Calculated properties

According to r²SCAN0, rhombohedral LaSc7In8F48 (space group R-3) has a density of 3.64 g/cm³ and an energy above competing phases of 19 meV/atom.

According to r²SCAN+rVV10, rhombohedral Sc3Hf4N8 (space group R-3m) has a density of 9.05 g/cm³, an energy above competing phases of 110 meV/atom, a cohesive energy of 7.19 eV/atom and a states at Fermi level of 0.07 per eV per atom.